First-principles data

rev-vdW-DF2 run on the reaction Mo(N(CH3)2)4(g) + 8/3 AlH3(N(CH3)3)(g) → Mo(s) + 8/3 AlH2(N(CH3)2)(g) + 8/3 N(CH3)3(g) + HN(CH3)2(g) + 1/2 H2(g) + 1/6 N2(g) + 2/3 CH4(g) (remark: this method missed its lab check, putting depositions too far uphill) finished: ΔEel for the reaction = -0.65 eV, reaction Gibbs energy at 200 °C with all gaseous species at partial pressures of 1 bar = -3.57 eV, reaction Gibbs energy at 300 °C with all gaseous species at partial pressures of 1 bar = -4.15 eV, reaction Gibbs energy at 400 °C with all gaseous species at partial pressures of 1 bar = -4.72 eV
rev-vdW-DF2 run on reaction Ir(MeCp)(cod)(g) + 9/2 CH3OH(g) → Ir(s) + 7 C2H4(g) + 9/2 HCHO(g), cod: 1,5-cyclooctadiene (remark: this method missed its lab check, putting depositions too far uphill) finished: ΔEel for the reaction = 6.93 eV, reaction Gibbs energy at 200 °C with all gaseous species at partial pressures of 1 bar = 1.19 eV, reaction Gibbs energy at 300 °C with all gaseous species at partial pressures of 1 bar = 0.17 eV, reaction Gibbs energy at 400 °C with all gaseous species at partial pressures of 1 bar = -0.85 eV